DFT results

DFT (PBEsol) gives Ga4GeBi2Se (I-42m) a volume of 27.6 Å^3/atom.
DFT-LDA gives LuCuO₂ (#194) a volume of 13.9 Å^3/atom.